Computed values

Within HSE, intermetallic V9W4 [R-3m] is found to have a density of states within about 0.4 eV of the Fermi level of 0.500 states/eV per atom. Within MS-B86bl, Y2IrAl3 [P63/mmc] is found to have a density of states within about 0.4 eV of the Fermi level of 0.519 states/eV per atom. Within r²SCAN+SOC, an yttrium atom occupying a calcium lattice site in intermetallic Ca2Pt3InAl4 [P-4m2] (25% Y) is found to have a density of states within about 0.4 eV of the Fermi level of 0.462 states/eV per atom. Fe substituting for Nb (12-fold site) in Nb3B2 [P4/mbm] (1 in 18) was studied in HSE, where its density of states within about 0.4 eV of the Fermi level equals 0.251 states/eV per atom, its spin polarisation near the Fermi level equals 2.26 %, its net spin moment of the cell equals 2.831 μB and its largest spin moment on one atom equals 3.128 μB. Within HSE, a tin atom occupying an aluminum lattice site in intermetallic Y2CoAl [P4/mmm] (1 in 8) is found to have a density of states within about 0.4 eV of the Fermi level of 0.375 states/eV per atom, a spin polarisation near the Fermi level of 19.37 %, a net spin moment of the cell of 8.28 μB and a largest spin moment on one atom of 1.816 μB. A ruthenium atom occupying a rhodium lattice site in intermetallic RhAuSn2 [P-3m1] (1 in 9) was studied in HSEsol, where its density of states within about 0.4 eV of the Fermi level equals 0.392 states/eV per atom. iron thallium tin oxide (Fe2TlSnO6) [R3] was studied in r²SCAN, where its density of states within about 0.4 eV of the Fermi level equals 0.361 states/eV per atom, its spin polarisation near the Fermi level equals -25.23 % and its largest spin moment on one atom equals 3.913 μB. A zirconium atom occupying a niobium lattice site (14-fold site) in intermetallic Nb4W2Mo3 [P-3m1] (1 in 16) was studied in optB88-vdW (remark: doubtful: the average over energy may be far from the value at the Fermi level itself, and can even change the other way), where its density of states within about 0.4 eV of the Fermi level equals 0.611 states/eV per atom. intermetallic TiV5 [C2/m] was studied in GGA-PBEsol, where its density of states within about 0.4 eV of the Fermi level equals 1.649 states/eV per atom. A magnesium atom occupying a zinc lattice site (site 2 of 2) in intermetallic CaZn [P63/mmc] (1 in 16) was studied in GGA-PBEsol, where its density of states within about 0.4 eV of the Fermi level equals 0.756 states/eV per atom. Within HSE12, intermetallic Ru4Rh3 [P63/m] is found to have a density of states within about 0.4 eV of the Fermi level of 0.693 states/eV per atom. A hafnium atom occupying a vanadium lattice site (next to 8 V) in intermetallic V8Rh [I4/mmm] (1 in 24) was studied in HISS, where its density of states within about 0.4 eV of the Fermi level equals 0.680 states/eV per atom. Within MS1, Hf8C3N3S2 [P-3m1] is found to have a density of states within about 0.4 eV of the Fermi level of 0.278 states/eV per atom. Within r²SCAN, Co substituting for Fe in Ti2FeIr [P4/mmm] (1 in 8) is found to have a density of states within about 0.4 eV of the Fermi level of 0.581 states/eV per atom, a spin polarisation near the Fermi level of 30.89 %, a net spin moment of the cell of 6.422 μB and a largest spin moment on one atom of 1.768 μB. hexagonal zirconium(II) oxide was studied in DFT-LDA, where its density of states within about 0.4 eV of the Fermi level equals 0.115 states/eV per atom. CoRuPt2Ni6Al6 [Imm2] was studied in GGA-PBEsol, where its density of states within about 0.4 eV of the Fermi level equals 0.656 states/eV per atom, its highest zone-centre vibration of the computed cell equals 409.4 cm⁻¹ and its energy of mixing from CoPtNi3Al3 and RuPtNi3Al3 in the Amm2 structure equals 1.070 meV/atom.